Within optB88-vdW//rev-vdW-DF2, the reaction Al(dmap)I* → AlI* + dmap* on Al/Cu-terminated θ-CuAl2(101) (dmap: 1-dimethylamino-2-propoxide) (remark: this method puts whole depositions too far uphill) is found to have a reaction energy with each species adsorbed separately of 0.59 eV.
Within rev-vdW-DF2, the reaction CCHCHC* → 2 CHC* on Al/Ru-terminated RuAl(110) (remark: not checked against measurements) is found to have a reaction energy with each species adsorbed separately of 0.33 eV.
The reaction Ti-O + H2S → Ti-SH + H-O of one molecule with one Ti-O bond in amorphous TiO2 (at one 2.17 Å bond picked as typical, with the attacked Ti bonded to 6 O, and the leaving O to 3 Ti at angles of 102° and 112° to the bond) was studied in PBE0-D3(BJ) on r²SCAN+rVV10 geometries (remark: the same calculation in r2SCAN+rVV10 missed its lab check on reaction energies; a learned potential made the glass; other bonds change too; the search is unsure in glasses with a metal; the attacked bond doesn't fully break; includes a lasting rearrangement of the glass), where its energy of the product minus that of the free molecule plus the empty glass equals 1.59 eV.
Within r²SCAN+rVV10, the reaction La-O-H* + Zr(NMe2)4 → La-O-Zr(NMe2)3* + HNMe2 (next cycle's ligand exchange; following O-H* + LaCp3 → O-La(C5H5)2* + CpH and then O-La(C5H5)2* + H2O → O-La(C5H5)(OH)* + CpH and then O-La(C5H5)(OH)* + H2O → O-La(OH)2* + CpH; the grafted La is bonded to two O and two OH of the surface) on α-cristobalite SiO2(101) with a single-silanol surface concentration of 4.9 × 10¹⁴ cm⁻² (slab area 1.63 nm² per cell) (remark: not checked against measurements; the starting surface has a lower form) is found to have a ΔE_rxn (separated reactants → separated products) of -1.85 eV, a net energy change for adsorption plus surface reaction, starting from separated reactants and excluding product desorption of -2.97 eV and a ΔE for desorption of the volatile product of 1.12 eV.
Rh(100): cyclo[CH2CH2CH2CH2CH2CH2CH2CH]* → cyclo[CH2CH2CH2CH2CH2CH2CHCH]* + H* was studied in r²SCAN+rVV10//rev-vdW-DF2 (remark: not checked against measurements), where its reaction energy with each species adsorbed separately equals -0.73 eV.
the reaction CH2NN* → CH2* + N2* on Pt(111) was studied in rev-vdW-DF2 (remark: not checked against measurements), where its reaction energy with each species adsorbed separately equals -0.86 eV.
Within rev-vdW-DF2, the reaction MoCl4* + H* → MoCl3* + HCl* on Mo/Si-terminated tetragonal MoSi2(110) (remark: this method puts whole depositions too far uphill) is found to have a reaction energy with each species adsorbed separately of 1.56 eV.
Within r²SCAN+rVV10//rev-vdW-DF2, the reaction HCOOH* → COOH* + H* on Ru(0001) precovered with 4.9 C2H5 per nm² (1.02 nm² cell) (remark: not checked against measurements; the layer has a lower arrangement that the search missed; the search may have missed a lower arrangement of the layer) is found to have a reaction energy with each species adsorbed separately of -0.91 eV.
hydrogen loss from adsorbed SiHCl3 (SiHCl3* → SiCl3* + H*) on the Ni/Si-terminated NiSi(010) slab with bulk axes b < a < c was studied in optB88-vdW//rev-vdW-DF2 (remark: not checked against measurements), where its reaction energy with each species adsorbed separately equals -0.56 eV.
Within HSE06-D3(BJ)//r²SCAN+rVV10, the reaction Si2H6(g) → SiH3* + SiH3* (dissociative adsorption; SiH3 goes to the P atom and SiH3 to the In atom) at the two atoms of one dimer (bare In and bare P) on clean InP(001)-2×4 with mixed dimers (2.77 nm² cell) (remark: not checked against measurements; the path's product lies well above the lowest) is found to have a reaction energy relative to the separated reactants of -0.20 eV.
the reaction CCCH2O* → CH2CC* + O* on Ir(100) was studied in rev-vdW-DF2 (remark: not checked against measurements), where its reaction energy with each species adsorbed separately equals -0.55 eV.
Within r²SCAN+rVV10, the reaction I* + H* → HI(g) (recombinative desorption) at an adatom and the nearest rest atom (Ge-I and Ge-H) on otherwise clean adatom-terminated Si(111)(2×2) (periodic surface cell, 1.54 nm²) (remark: not checked against measurements) is found to have an E_rxn to fully separated products of 1.94 eV.
Within rev-vdW-DF2, the reaction Mo(N(CH3)2)4* + H* → Mo(N(CH3)2)3* + HN(CH3)2* on Si-terminated Mo5Si3(110) (remark: this method puts whole depositions too far uphill) is found to have a reaction energy with each species adsorbed separately of -0.86 eV.
Within RPBE//rev-vdW-DF2, the reaction SiH2I2* → SiH2I* + I* on Si-terminated tetragonal WSi2(112) precovered with 4.8 CH3 per nm² (1.24 nm² cell) (remark: not checked against measurements; the surface itself rearranges) is found to have a reaction energy with each species adsorbed separately of 1.41 eV.
Within r²SCAN+rVV10, the etch step *AlCl2 + HCl(g) → *AlCl2-Cl + H (on 1 Cl) (HCl splitting its H-Cl bond; once the site has reacted with 2 HCl) on clean α-Al2O3(1-102) surface (supercell cross-section 1.22 nm²) (remark: not checked against measurements; other bonds change too; the product isn't quite the equation's) is found to have a reaction energy from separated reactants to product of -0.34 eV.
the reaction Al(Cp)* → Al* + (Cp)* on Al/Cu-terminated η2-CuAl(001) (axes b < c < a) was studied in rev-vdW-DF2 (remark: this method puts whole depositions too far uphill), where its reaction energy with each species adsorbed separately equals -0.49 eV.
The reaction Br* + H* → HBr(g) (recombinative desorption) at two top atoms that face each other across a trough (Si-Br and Si-H) on otherwise H-covered Si(110) (1.25 nm² cell) was studied in RPBE//r²SCAN+rVV10 (remark: not checked against measurements), where its E_rxn to fully separated products equals 2.62 eV, its reaction energy to the adsorbed products, before desorption equals 2.62 eV and its energy cost of desorbing the gaseous product from the surface equals 0.00 eV.
Within r²SCAN+rVV10, the reaction Si-O + NH3 → Si-NH2 + H-O of one molecule with one Si-O bond in amorphous Hf2Si2O5N2 (at one 1.65 Å bond picked as typical, with the attacked Si bonded to 2 O and 2 N, and the leaving O to 1 Si and 2 Hf at angles of 85° and 133° to the bond) (remark: this method missed its lab check on reaction energies; a learned potential made the glass; other bonds change too; the search is unsure in glasses with a metal; includes a lasting rearrangement of the glass) is found to have an energy of the product minus that of the free molecule plus the empty glass of 1.29 eV.
the carbon-depositing step CH2C* → CH2* + C* on mixed aluminum/cobalt-terminated CoAl(110) was studied in rev-vdW-DF2 (remark: not checked against measurements), where its reaction energy with each species adsorbed separately equals 0.55 eV.
Within optB88-vdW//rev-vdW-DF2, the reaction MoBr* → Mo* + Br* on Si-terminated Mo3Si(110) precovered with 14.8 Si per nm² (cell cross-section 1.35 nm^2) (remark: this method puts whole depositions too far uphill; the surface itself rearranges; the layer has a lower arrangement that the search missed) is found to have a reaction energy with each species adsorbed separately of 0.65 eV.
The reaction B(C2H5)2* → BH(C2H5)* + C2H4(g) (β-hydride elimination; the group's β H atom goes to the B atom that bore the alkyl) at the two atoms of one dimer (Ge-B(C2H5)2 and Ge-H) on otherwise H-covered Ge(001)-2×1 (2.56 nm² cell) was studied in rev-vdW-DF2//r²SCAN+rVV10 (remark: not checked against measurements), where its E_rxn to fully separated products equals 1.58 eV.
Within optB88-vdW//rev-vdW-DF2, the splitting of surface-bound CHCHCHCHC into surface-bound CHCHCHC and CH on the Si-terminated (210) face of HfSi (b shortest, a longest) (remark: not checked against measurements) is found to have a reaction energy with each species adsorbed separately of 0.10 eV.
Within RPBE//rev-vdW-DF2, the surface reaction CH3CHCH_ads → CH3CCH_ads + H_ads on Ti5Si3(0001), Si/Ti termination (remark: not checked against measurements; the program warned about an electronic state) is found to have a reaction energy with each species adsorbed separately of -1.85 eV.
the surface step Al(N(CH3)2)* + H* → Al* + HN(CH3)2* on the Al-terminated Ni2Al3(10-11) surface was studied in r²SCAN+rVV10//rev-vdW-DF2 (remark: this method puts whole depositions too far uphill), where its reaction energy with each species adsorbed separately equals 0.18 eV.
The reaction Si-CH3 + HBr → Si-Br + CH4 of one molecule with one Si-CH3 bond in p-OSG (SiCOH) with 2 CH3 per 3 Si (cell composition Si27C18O45H54) (at a typical Si–C linkage of 1.84 Å, target Si bonded to 3 O and 1 C, leaving C to 3 H and 1 Si, with Si–C–X angles of 110°, 110° and 112°) was studied in r²SCAN+rVV10 (remark: this method missed its lab check on reaction energies; the glass is a bond-switching model), where its energy of reaction (referenced to the free gas and pristine glass, with the byproduct desorbed to the gas phase, negative when favorable) equals -0.97 eV.
The etch step (*N)2(*NH)Si(NH2) + HF(g) + H2O(g) → (*N)(*NH)SiF(NH2) + *NH + H2O(g) (HF breaking the Si-N back bond (to *N), with H2O as the proton's relay) on a-Si3N4 with 4.3 NH2/nm² and 4.3 NH/nm² (reacting Si initially has N nearest neighbors at 1.71, 1.71, 1.81 and 1.85 Å and loses its bond to the one at 1.81 Å, 1.16 nm² cell) was studied in RPBE//r²SCAN+rVV10 (remark: not checked against measurements; its edge-sharing tetrahedra may be unusually reactive; one patch of a glass that a learned potential made; one site of one small amorphous model; the surface is metastable, as it has a lower form), where its ΔE (separated reactants → separated products) equals -0.57 eV and its energy of reaction from infinitely separated reactants to surface-bound products prior to desorption equals -0.68 eV.
Within r²SCAN on r²SCAN+rVV10 geometries, the reaction W-O + HF → W-F + H-O of one molecule with one W-O bond in a-WO3 (for one 1.76 Å W–O bond selected for low product energy, attacked W coordinated by 5 O, leaving O by 2 W, W–O–W angle 126°) (remark: the same calculation in r2SCAN+rVV10 missed its lab check on reaction energies; a learned potential made the glass; its cells are open ones, with large voids; the search is unsure in glasses with a metal; the molecule falls apart with no barrier) is found to have an energy of the product minus that of the free molecule plus the empty glass of -1.32 eV.
Within optB88-vdW//rev-vdW-DF2, the reaction Ni(tmeda)Cl* + AlH(CH3)2Cl* → NiH(tmeda)Cl* + Al(CH3)2Cl* on Al-terminated NiAl(100) (tmeda: tetramethylethylenediamine) (remark: this method puts whole depositions too far uphill; a bond is so stretched that an adsorbate may be little more than its pieces) is found to have a reaction energy with each species adsorbed separately of -0.18 eV.
Within rev-vdW-DF2, SiH4* dissociation to SiH3* and H* on the Co/Si-terminated CoSi(100) surface at a preadsorbed PF3 coverage of 4.3 nm⁻² (cell cross-section 1.17 nm^2) (remark: not checked against measurements) is found to have a reaction energy with each species adsorbed separately of -0.12 eV.
The reaction Ge-Se + NH3 → Ge-NH2 + H-Se of one molecule with one Ge-Se bond in amorphous GeSe2 (at one 2.4 Å bond picked for a low product, with the attacked Ge bonded to 4 Se, and the leaving Se to 1 Se and 1 Ge at an angle of 108° to the bond) was studied in r²SCAN on r²SCAN+rVV10 geometries (remark: the same calculation in r2SCAN+rVV10 missed its lab check on reaction energies; a learned potential made the glass), where its energy of the product minus that of the free molecule plus the empty glass equals 0.22 eV.
Within r²SCAN on r²SCAN+rVV10 geometries, the reaction Al-O + HBr → Al-Br + H-O of one molecule with one Al-O bond in a-Al3O3N (at one 1.93 Å bond selected for low product energy, attacked Al coordinated by 5 O, leaving O by 3 Al, Al–O–Al angles of 113° and 124° to the breaking bond) (remark: the same calculation in r2SCAN+rVV10 missed its lab check on reaction energies; a learned potential made the glass; other bonds change too; the search is unsure in glasses with a metal; the molecule falls apart with no barrier) is found to have an energy of the product minus that of the free molecule plus the empty glass of 1.17 eV.
The etch step (*N)(*O)2SiF + HF(g) → (*O)2SiF2 + *NH (HF breaking the Si-N back bond) on amorphous Si2N2O with 1.7 × 10¹⁴ NH2/cm², 3.4 × 10¹⁴ OH/cm² and 3.4 × 10¹⁴ NH/cm² (at the Si initially bonded to F (1.59 Å), O (1.62 Å), O (1.62 Å) and N (1.70 Å), breaking its 1.70 Å bond, 1.18 nm² cell) was studied in HSE06-D3(BJ)//r²SCAN+rVV10 (remark: not checked against measurements; its edge-sharing tetrahedra may be unusually reactive; one patch of a glass that a learned potential made; one site of one small amorphous model; the surface is metastable, as it has a lower form), where its reaction energy from separated reactants to product equals -0.59 eV.